DFT results

When a WSe2/HgI2 heterobilayer is calculated with HSE06 with r2SCAN's spin-orbit shift, the theoretical lower sheet's gap is 2.56 eV and the theoretical upper sheet's gap is 1.72 eV.

We ran HSE06 with r2SCAN's spin-orbit shift on a MoTeSe/MgAl2Se4 heterobilayer and found that its theoretical lower sheet's gap is 2.10 eV and its theoretical upper sheet's gap is 1.59 eV.

When a MoSi2N4/SnS2 heterobilayer is calculated with HSE06 with r2SCAN's spin-orbit shift, the theoretical lower sheet's gap is 2.46 eV and the theoretical upper sheet's gap is 2.40 eV.

When a PtSSe/W0.5Mo0.5S2 heterobilayer is calculated with HSE06 with r2SCAN's spin-orbit shift, the theoretical lower sheet's gap is 2.05 eV and the theoretical upper sheet's gap is 2.11 eV.

When a CdI2/PtSeS heterobilayer is calculated with HSE06 with r2SCAN's spin-orbit shift, the theoretical lower sheet's gap is 2.11 eV and the theoretical upper sheet's gap is 3.12 eV.

When a WS2/WSi2N4 heterobilayer is calculated with HSE06 with r2SCAN's spin-orbit shift, the theoretical lower sheet's gap is 2.73 eV and the theoretical upper sheet's gap is 2.04 eV.

We ran HSE06 with r2SCAN's spin-orbit shift on a CdCl2/PdS2 heterobilayer and found that its theoretical lower sheet's gap is 2.21 eV and its theoretical upper sheet's gap is 5.39 eV.

When a LaOI/CdI2 heterobilayer is calculated with HSE06 with r2SCAN's spin-orbit shift, the theoretical lower sheet's gap is 3.12 eV and the theoretical upper sheet's gap is 4.50 eV.